Simulation summary

NaLaCd4P4 (P2/m), (100) surface, 7.0 Å film by HSE06@PBE -> ionization potential 4.60 eV